Calculated properties

| Formula | Space group | Case | Functional | Remark | Result | experiment |
|---|---|---|---|---|---|---|
| rock salt MnS | - | Se_S, 1 of 16 replaced | PBE | not the ground state | substitution energy 0.40 eV | - |
| tetragonal Pt₂Si (100) surface | - | 5.9 Å slab | PBEsol | - | E_vac − EF 5.12 eV | Pt2Si (I4/mmm): work function 5.6 eV |
| InAlCO | P3m1 | - | PBE+D3(BJ) | doubtful: it includes the strain energy of another functional's geometry | formation enthalpy -0.61 eV/atom | - |
| NbW (010) surface | Cmme | 6.8 Å slab | PBE | - | density of states within about 0.2 eV of the Fermi energy 0.983 states/eV per atom | - |
| ordered GaTe₀.₅Se₀.₅ | P-6m2 | neutral v_Ga (next to 1 Ga and 3 Te), 32-atom cell, μi = μi(pure element) | PBE+D3(BJ) | - | defect formation enthalpy ΔHf 1.71 eV | - |
| CaAsP2 | C2/m | - | r2SCAN | - | ρ_calc 3.441 g/cm3; average nearest-neighbor distance ⟨dNN⟩ 2.422 angstrom; unit cell dimension a 8.813 angstrom; cell length b 7.380 angstrom; c-axis length 5.695 angstrom; conventional-cell β 112.7 degrees | - |
| ordered Ga₀.₈Al₀.₂Bi (100) surface | Imm2 | 4.5 Å slab | PBEsol | - | specific surface energy 0.36 J/m2 | - |
| HfSiO4 | I41/amd | (110) surface, 7.0 Å film | SevenNet-0 (machine-learned potential) | - | specific surface energy 1.23 J/m2 | - |
| AlInGa₆As₈ | I-42m | - | PET-MAD-S 1.6 (machine-learned potential) | - | formation enthalpy -0.45 eV/atom | - |
| ScRuP | P-62m | - | rSCAN | - | calculated energy band gap 0.00 eV | - |
| PaSb2 | P4/nmm | (100) surface, 8.6 Å film | r2SCAN | - | electron affinity (EA) 4.30 eV | - |
| SrCaPCl | P4/mmm | (110) surface, 15.2 Å film | HSE06 | - | calculated energy band gap 1.38 eV | - |
| MgMnTe₂ | P-4m2 | Bi_Mn, 1 of 8 replaced | PBE | - | calculated largest energy gap near the Fermi level 0.519 eV; calculated occupied-unoccupied gap 0.000 eV | - |
| Nb₆CN₂ | P-3m1 | neutral v_N, supercell size: 36 atoms | r2SCAN | - | density of states within about 0.4 eV of the Fermi energy 0.506 states/eV per atom | - |
| ordered ZnSe₀.₅Te₀.₅ | R3m | Sb_Se, 1 of 7 replaced | PBEsol | doubtful: the moment doesn't fit the electron count, so bands are partly filled on this k-mesh | net magnetic moment of the simulation cell (spin only) 0.605 Bohr magnetons; maximum spin magnetic moment on a single atom 0.064 Bohr magnetons | - |
| CsCNS | - | slab model of the (100) surface, approx. thickness 8 Å, Te instead of the outermost S | PBE | - | average nearest-neighbor distance ⟨dNN⟩ 1.858 angstrom; thickness t measured between outermost atomic centres 8.670 angstrom; distance from a substituted site to the nearest host atom in the film 2.021 angstrom | - |